Calculations on TiAlO3 (space group R3c) with LDA yield a density of 4.412 g cm⁻³, a mean nearest-neighbor separation of 1.885 Å, an a of 4.922 Å, a lattice constant c of 13.22 Å and a ⟨dNN⟩ (Al site, 6-fold coordination) of 1.916 Å.
With PBE, we obtain for monoclinic CuAlSb4O12 (space group P2/m, no. 10) a density of 6.024 g cm⁻³, a mean nearest-neighbor separation of 2.016 Å, an a of 4.457 Å, a unit-cell parameter b of 9.135 Å, a lattice constant c of 5.210 Å and a conventional unit cell angle β of 90.00 °.
With PBE+D3(BJ), we obtain for trigonal Al2B4N5As (space group P3m1, no. 156) a density of 3.151 g cm⁻³, a mean nearest-neighbor separation of 1.684 Å, an a of 2.591 Å, a lattice constant c of 21.95 Å and a ⟨dNN⟩ (As site, 6-fold coordination) of 2.591 Å.
Calculations on trigonal ordered Cd0.375Mg0.625S (space group P3m1, no. 156) with PBEsol yield a density of 3.175 g cm⁻³, a mean nearest-neighbor separation of 2.463 Å, an a of 4.051 Å, a lattice constant c of 26.32 Å and a ⟨dNN⟩ (Mg site, 4-fold coordination) of 2.456 Å.
With PBEsol, we obtain for tetragonal Zn2LaTaN4 (space group I-4m2, no. 119) a density of 8.150 g cm⁻³, a mean nearest-neighbor separation of 2.153 Å, an a of 4.337 Å, a lattice constant c of 10.98 Å and an average first-shell bond length around the Zn site of 2.328 Å.
Calculations on monoclinic Au2WS4 (space group C2/m, no. 12) with rev-vdW-DF2 yield a density of 7.037 g cm⁻³, a mean nearest-neighbor separation of 2.292 Å, an a of 9.127 Å, a unit-cell parameter b of 12.29 Å, a lattice constant c of 7.008 Å and a conventional unit cell angle β of 122.1 °.
With PBE, we obtain for AuMnSi (space group F-43m) a density of 8.617 g cm⁻³, a mean nearest-neighbor separation of 2.597 Å, an a of 5.998 Å and a ⟨dNN⟩ (Si site, 4-fold coordination) of 2.597 Å.
With PBEsol, we obtain for cubic InB3N4 (space group P-43m, no. 215) a density of 5.275 g cm⁻³, a mean nearest-neighbor separation of 1.706 Å, an a of 4.000 Å and a ⟨dNN⟩ (In site, 4-fold coordination) of 1.967 Å.